DFT results

compound; space group; case; theory; WF [eV]
CsCl-type RhIn; No. 221; (110) slab; r2SCAN+rVV10; 4.77
ordered Mg0.5Zn0.5Pt; No. 139; (213) slab; r2SCAN; 4.31
Ni3Sn; No. 59; (211) slab, spin polarization neglected; r2SCAN; 4.71
Ni3Ga4; No. 166; (0001) slab, spin polarization neglected; r2SCAN; 4.67
Eu3(BO3)2; No. 15; (20-1) slab; r2SCAN; 2.45
Zr3Ta2Zn3C; P63/mcm; (21-30) surface; PBEsol; 4.52
NiCoN; No. 123; (101) slab; r2SCAN; 5.28
Al2W3N6; No. 63; (001) slab; r2SCAN; 4.09